Computed values

rev-vdW-DF2//r2SCAN+rVV10 gives the ligand transfer F* + HCl → Cl* + HF, which hands Cl to the added Zn atom (originally bonded to 5 F) on ZnF2(110) with one added ZnF2 unit (1.65 nm² cell) (remark: r2SCAN+rVV10 missed its lab check on barriers) an energy barrier from the adsorbed state of 0.02 eV, an ETS − E_separated reactants of -0.57 eV and an ETS − E_products(ads) of 0.32 eV. r2SCAN molecular dynamics gives one impact of a neutral 15 eV Ar atom on Mo(110)-(2×1)-O, 0.5 ML O in threefold hollow sites (incident along the normal, aimed at a point 0.1 Å from the middle of the widest gap between the top atoms, on a line that passes 1.57 Å from Mo 0.1 Å below the top and 1.60 Å from Mo 0.1 Å below the top, slab at 0 K) (remark: not checked against measurements; one trajectory, not a mean) a final translational energy E_f of scattered Ar of 3.43 eV, a scattered Ar energy normalized to its incident energy of 22.9 %, an outgoing angle of the reflected argon atom with respect to the surface normal of 5 ° and an angular deflection of the scattered argon from its initial direction of 175 °.